DFT results

DFT (PBE) gives Np3Pd2BiAs2 (R-3m) an E_form of -0.47 eV per atom. r2SCAN+D4 predicts that SiBr2 (R-3) has an E_form of -0.70 eV per atom. r2SCAN meta-GGA predicts that Sc2Zr3Si3C (P63/mcm, #193) has an E_form of -0.90 eV per atom. r2SCAN meta-GGA predicts that BeCrF3 (Pm-3m, #221) has an E_form of -2.28 eV per atom.